Within r²SCAN, trigonal CaAg2S2 (P-3m1) is found to have a mean Ag on-site force constant of 40 N/m, a mean Ca on-site force constant of 72 N/m and a mean S on-site force constant of 90 N/m. Within r²SCAN, Ba2RhOF6 (Cc) is found to have a mean Ba on-site force constant of 99 N/m, a mean Rh on-site force constant of 621 N/m, a mean O on-site force constant of 227 N/m and a mean F on-site force constant of 100 N/m. Within r2SCAN+U, monoclinic ZrMoO4 (C2/m) is found to have a mean Zr on-site force constant of 304 N/m, a mean Mo on-site force constant of 402 N/m and a mean O on-site force constant of 202 N/m. Within r²SCAN, CaS2O7 (P-1) is found to have a mean Ca on-site force constant of 138 N/m, a mean S on-site force constant of 1277 N/m and a mean O on-site force constant of 394 N/m. Sr8Fe2Ru2O13 (C2/m) was studied in r2SCAN+U, where its mean Sr on-site force constant equals 117 N/m, its mean Fe on-site force constant equals 281 N/m, its mean Ru on-site force constant equals 339 N/m and its mean O on-site force constant equals 153 N/m. Within r2SCAN+rVV10, Ba2SiSe2S2 (P21/m) is found to have a mean Ba on-site force constant of 61 N/m, a mean Si on-site force constant of 284 N/m, a mean Se on-site force constant of 119 N/m and a mean S on-site force constant of 112 N/m. SiS2 (P21/c) was studied in r2SCAN+rVV10, where its mean Si on-site force constant equals 316 N/m and its mean S on-site force constant equals 184 N/m. Within r²SCAN, PdPt2F9 (C2) is found to have a mean Pd on-site force constant of 101 N/m, a mean Pt on-site force constant of 701 N/m and a mean F on-site force constant of 139 N/m. trigonal MgPdTeO6 (P-31c) was studied in r²SCAN, where its mean Mg on-site force constant equals 101 N/m, its mean Pd on-site force constant equals 678 N/m, its mean Te on-site force constant equals 704 N/m and its mean O on-site force constant equals 252 N/m. Within r²SCAN, orthorhombic CaSc2O4 (Pnma) is found to have a mean Ca on-site force constant of 131 N/m, a mean Sc on-site force constant of 262 N/m and a mean O on-site force constant of 174 N/m. rhombohedral ordered Ba0.8Ca0.2Te (R-3m) was studied in r2SCAN+rVV10, where its mean Ba on-site force constant equals 62 N/m, its mean Ca on-site force constant equals 48 N/m and its mean Te on-site force constant equals 58 N/m. Within r²SCAN, hexagonal ZnS (P63mc) is found to have a mean Zn on-site force constant of 113 N/m and a mean S on-site force constant of 155 N/m. monoclinic K3EuV2O8 (P21/m) was studied in r²SCAN, where its mean K on-site force constant equals 40 N/m, its mean Eu on-site force constant equals 187 N/m, its mean V on-site force constant equals 820 N/m and its mean O on-site force constant equals 221 N/m. Within r²SCAN, alpha-MnS (Fm-3m) is found to have a mean Mn on-site force constant of 62 N/m and a mean S on-site force constant of 96 N/m. Within r²SCAN, RbCrSe2 (R3m) is found to have a mean Rb on-site force constant of 39 N/m, a mean Cr on-site force constant of 144 N/m and a mean Se on-site force constant of 105 N/m. La2(CN2)3 (C2/m) was studied in r²SCAN, where its mean La on-site force constant equals 168 N/m, its mean C on-site force constant equals 865 N/m and its mean N on-site force constant equals 483 N/m.